Computed values

When LiTmS2 [R-3m] is calculated with PBEsol+SOC, the total magnetic moment per atom is 0.42 μB/atom.

When InCrFBrCl [Pmm2] (no spin) is calculated with DFT (PBEsol), the mean atomic volume is 19.3 Å³ per atom.